First-principles data

formula & symmetry & system & theory & remark & result \\
\hline
Pt10Tl2AsP & Pmmm & - & DFT (PBEsol) & - & density of states within about 0.4 eV of the Fermi level 0.252 states/eV per atom \\
VFeSb & F-43m & - & DFT (PBEsol) & - & theoretical band gap 0.32 eV \\
Pb8SnSiGe2 & I4/mmm & - & r2SCAN meta-GGA & - & volume 31.3 Å³/atom \\
In4TeSeS2 & Cm & 2D sheet, 2 layers thick & vdW-DF-cx & doubtful & ionization energy 5.36 eV \\
Mg4SnSiO8 & F-43m & Ga substitutional on Mg, site fraction 1/8 & r2SCAN meta-GGA & - & substitution energy 4.28 eV \\
Ba2Mn2Bi2O & P63/mmc & Ga substituting for Mn, 25% Ga & DFT (PBEsol) & not the ground state & lattice constant a 4.776 Å; lattice constant c 19.61 Å; mean distance from the doped site to its nearest neighbour 1.960 Å; change in volume per atom 0.441 % \\
Ge5Si5C2 & Pm & Sb substituting for Ge (site 2 of 5), 1 in 20 & r2SCAN meta-GGA & doubtful & substitution energy 0.73 eV \\
ordered Sn0.2Si0.8 & R3m & - & HSE06 hybrid DFT & - & theoretical widest gap near the Fermi level 0.623 eV; theoretical gap between filled and empty levels 0.623 eV \\